Computed values

DD-RSH-CAM gives Ag on the Ge site in cristobalite-like germanium diselenide (space group I-42d, no. 122) (remark: this charge state isn't settled) a distance from the Ag atom to its nearest neighbour, Se (charge +3) of 2.72 Å, a displacement of the Ag atom from the lattice site (charge +3) of 1.71 Å, a distance from the Ag atom to its nearest neighbour, Se (charge +2) of 2.62 Å, a displacement of the Ag atom from the lattice site (charge +2) of 1.90 Å, a distance from the Ag atom to its nearest neighbour, Se (charge +1) of 2.55 Å and a displacement of the Ag atom from the lattice site (charge +1) of 1.80 Å.

r²SCAN+rVV10 gives Ag on the As site in monoclinic arsenic triselenide (space group P2<sub>1</sub>/c, no. 14) (4e site, 3-fold Se coordination, ⟨d⟩ = 2.42 Å) a distance from the Ag atom to its nearest neighbour, Se (charge +2) of 2.62 Å, a displacement of the Ag atom from the lattice site (charge +2) of 2.05 Å, a distance from the Ag atom to its nearest neighbour, Se (charge 0) of 2.63 Å, a displacement of the Ag atom from the lattice site (charge 0) of 1.08 Å, a distance from the Ag atom to its nearest neighbour, Se (charge -1) of 2.56 Å and a displacement of the Ag atom from the lattice site (charge -1) of 0.17 Å.

DD-RSH-CAM gives interstitial Ag in MgZn3Se4 (space group P-43m) (an ordered alloy) a distance from the Ag atom to its nearest neighbour, Se (charge +1) of 2.61 Å.